First-principles data

| crystal | system | method | E − E(P4/mmm order, 22% unlike pairs) [meV per atom] |
|---|---|---|---|
| L10 NiPd | P4/mmm ordering, 67% unlike pairs | MEAM (force field) | -14.77 |